| Compound | Symmetry | Case | Functional | Remark | Defect formation energy [eV] |
|---|---|---|---|---|---|
| La$_4$SnSbSe$_2$ | P2/m, no. 10 | neutral missing Sn atom, 32-atom cell, from the pure elements | MACE-MPA-0 (machine-learned potential) | - | 2.2 |
| Zr$_6$CoCl$_{15}$ | Im$\bar{3}$m, no. 229 | neutral missing Cl atom (site 1 of 2), 44-atom cell, from the pure elements | PBEsol | - | 3.5 |
| InGa$_4$P$_3$As$_2$ | I$\bar{4}$m2, no. 119 | neutral missing P atom (site 2 of 2), 30-atom cell, from the pure elements | PET-OMat-S (machine-learned potential) | - | 3.1 |
| YScIn$_2$N$_4$ | I4/mmm, no. 139 | neutral interstitial F, 32-atom cell, from the pure elements | PBEsol | - | -0.6 |
| rhombohedral ordered Sb2S0.5Se0.5Te2 | R3m | neutral native Se interstitial (Se_i), supercell size: 40 atoms, reference: pure elements | r²SCAN+D3(BJ) | - | 2.1 |
| LaY$_2$Lu$_3$O$_9$ | Cm, no. 8 | neutral missing Lu atom (site 2 of 3), 30-atom cell, from the pure elements | HSE06 | - | 13.4 |
| IrCo$_3$Si$_2$ | Pmc2$_1$, no. 26 | neutral Ir-on-Co antisite defect (next to 4 Si), 24-atom cell, from the pure elements | r²SCAN | - | 0.0 |
| LaYNi$_4$Ga$_2$ | P$\bar{6}$m2, no. 187 | neutral La-on-Ni antisite defect (next to 3 Ga, 1 La, 3 Ni and 3 Y), 32-atom cell, from the pure elements | HSE06 | doubtful: it includes the strain energy of another functional's geometry | 2.5 |
| SrCa$_3$Au$_4$ | P4/mmm, no. 123 | neutral missing Ca atom (site 1 of 3), 32-atom cell, from the pure elements | PBEsol | - | 2.2 |
| Ir$_2$Rh$_3$ | P$\bar{1}$, no. 2 | neutral missing Rh atom (site 1 of 3), 30-atom cell, Rh-rich | BEEF-vdW | doubtful: it includes the strain energy of another functional's geometry | 1.6 |
| In$_4$AlAs$_5$ | Cm, no. 8 | neutral Al-on-In antisite defect (site 1 of 2), 30-atom cell, from the pure elements | r²SCAN | - | -0.4 |
| PBr$_5$ | Pbcm, no. 57 | neutral interstitial O, 48-atom cell, Br-rich | optB86b-vdW | doubtful: it includes the strain energy of another functional's geometry | 0.8 |
| Mg3Pt12Ag | P4/mmm | neutral Pt vacancy (site 2 of 5), 32-atom cell, from the pure elements | PBEsol | - | 1.4 |
| NbCoP | P31m, no. 157 | neutral missing P atom (9-fold site), 27-atom cell, from the pure elements | MACE-MPA-0 (machine-learned potential) | - | 3.0 |
| AgCu$_2$VSe$_4$ | P$\bar{4}$2m, no. 111 | neutral missing Ag atom, 32-atom cell, from the pure elements | r²SCAN | - | 0.7 |
| Mn$_2$AgSnSe$_4$ | I$\bar{4}$2m, no. 121 | neutral missing Mn atom, 32-atom cell, from the pure elements | PET-OMat-S (machine-learned potential) | - | 0.5 |